## SrCu3O4 [Cmmm]
GGA-PBEsol results
remark: doubtful
incompressibility: 94 GPa

## In2ZrF6 [P-3m1]
optB88-vdW results
incompressibility: 31 GPa

## VW2CN2 [Amm2]
GGA-PBEsol results
incompressibility: 382 GPa

## CdHgZn4Te6 [P3m1]
GGA-PBEsol results
incompressibility: 46 GPa